First-principles data

When SrScS2Cl (C2/m, no. 12) is calculated with DFT (PBEsol), the formation enthalpy is -2.03 eV/atom. When intermetallic MgLaPd2 (P4/mmm, no. 123) is calculated with r2SCAN+SOC, the formation enthalpy is -0.69 eV/atom. We ran SCAN+rVV10 on Mg3SOSe (Cc) and found that its formation enthalpy is -1.92 eV/atom. When LaRuNi (Imma) is calculated with r2SCAN meta-GGA, the formation enthalpy is -0.24 eV/atom. When tantalum vanadium silicide (TaVSi2) (P2/m, no. 10) is calculated with DFT-LDA (remark: doubtful: it includes the strain energy of another functional's geometry), the formation enthalpy is -0.32 eV/atom. When Y2Si3 (Fdd2) is calculated with vdW-DF-cx (remark: doubtful: it includes the strain energy of another functional's geometry), the formation enthalpy is -0.71 eV/atom. When PtAgCu (P3m1) is calculated with SevenNet-l3i5 (machine-learned potential), the formation enthalpy is 0.01 eV/atom. When silver zinc aluminum selenide (AgZnAlSe3) (Cm, no. 8) is calculated with r2SCAN+D3(BJ), the formation enthalpy is -0.73 eV/atom. When zirconium silicide (ZrSi) (Fm-3m, no. 225) is calculated with r2SCAN meta-GGA, the formation enthalpy is -0.75 eV/atom. Experiment gives ZrSi (phase not stated) a formation enthalpy of -160 kJ/mol. When AgNb3O8 (C2/c) is calculated with DFT (PBEsol), the formation enthalpy is -2.37 eV/atom. When beryllium copper gallium sulfide (Be2CuGaS4) (I-42m, no. 121) is calculated with r2SCAN+D4, the formation enthalpy is -1.01 eV/atom. We ran r2SCAN meta-GGA on intermetallic LaTiNi2 (Amm2, no. 38) and found that its formation enthalpy is -0.13 eV/atom. When IrSbP (P2_1/c, no. 14) is calculated with DFT-LDA (remark: doubtful: it includes the strain energy of another functional's geometry), the formation enthalpy is -0.61 eV/atom. When BaSeS (Cmcm) is calculated with PET-OMAD-S+D3(BJ) (machine-learned potential), the formation enthalpy is -1.49 eV/atom. When Au2ZnCl4 (I-4) is calculated with PET-OMAD-S (machine-learned potential), the formation enthalpy is -0.36 eV/atom. When K2ThI5Br (Cm, no. 8) is calculated with r2SCAN+D3(BJ), the formation enthalpy is -1.86 eV/atom. We ran DFT (PBEsol) on Zr3Ir2AgAl3 (P-62m) and found that its formation enthalpy is -0.70 eV/atom. When titanium molybdenum antimonide (TiMo5Sb2) (P-4m2, no. 115) is calculated with SG4, the formation enthalpy is -0.16 eV/atom. We ran PET-OMat-S (machine-learned potential) on V4CrMn (P4/mmm) and found that its formation enthalpy is -0.16 eV/atom. We ran rev-vdW-DF2 on vanadium gallium carbide (V2GaC) (R3m, no. 160) and found that its formation enthalpy is -0.55 eV/atom. When intermetallic NbRuMo2 (Imm2, no. 44) is calculated with HSE06 hybrid DFT, the formation enthalpy is -0.04 eV/atom. When intermetallic LaZnGa (Imm2, no. 44) is calculated with N12, the formation enthalpy is -0.59 eV/atom. We ran r2SCAN meta-GGA on V3WSi2C2 (P3m1) and found that its formation enthalpy is -0.45 eV/atom. When TaSnS2Se2 (P3m1, no. 156) is calculated with HSE06+D3(BJ), the formation enthalpy is -0.62 eV/atom. We ran AM05 on sodium indium bismuth iodide (NaIn2BiI6) (R3, no. 146) and found that its formation enthalpy is -0.86 eV/atom. We ran r2SCAN meta-GGA on potassium palladium selenide (K2PdSe2) (Cmc2_1, no. 36) and found that its formation enthalpy is -1.04 eV/atom. We ran DFT-LDA on cadmium yttrium bismuth oxide (Cd2YBiO6) (R3, no. 146) (remark: doubtful: it includes the strain energy of another functional's geometry) and found that its formation enthalpy is -1.93 eV/atom. We ran MACE-MPA-0 (machine-learned potential) on intermetallic ScPd4AlGa2 (P4/mmm, no. 123) (remark: doubtful: it relaxed to a cell whose proportions differ from the given one's by over 8%) and found that its formation enthalpy is -0.80 eV/atom. We ran DFT (PBEsol) on scandium zirconium phosphide (ScZrP2) (R-3m, no. 166) and found that its formation enthalpy is -1.53 eV/atom. We ran DFT (PBEsol) on scandium aluminum tungsten oxide (ScAlWO6) (P-31c, no. 163) and found that its formation enthalpy is -2.73 eV/atom. When intermetallic SrZr2Pt2 (I4/mmm, no. 139) is calculated with DFT (PBEsol), the formation enthalpy is -0.79 eV/atom. We ran LDA+SOC on intermetallic PtAg5 (P-6m2, no. 187) (remark: doubtful: it includes the strain energy of another functional's geometry) and found that its formation enthalpy is 0.03 eV/atom.